{"formula": "aqueous-phase reaction of [Au(H2O)2]⁺ with C2H4NO2⁻ giving [Au(C2H4NO2)(H2O)] + H2O", "case": "ligand, in any protonation state: glycinate", "xc": "PBE0-D3(BJ)/SMD//B3LYP-D4 with no outer waters", "remark": "the same calculation in ωB97M-V/SMD missed its lab check; the method's mean absolute error on like measurements is 8.8 log units", "common logarithm of the equilibrium binding constant at 25 °C": 17.1}